Simulation summary

crystal  method  remark  result
diamond-cubic Ge Σ17 (223)/[1-10] symmetric tilt GB  HSE  not checked against measurements; a lower structure may exist; may depend on the cell's size  grain boundary energy 0.391 J/m²
Σ17 (223)[1-10] symmetric tilt grain boundary in bcc Nb  r²SCAN  this method missed its lab check  grain boundary energy 0.929 J/m²; excess volume per area 0.07 Å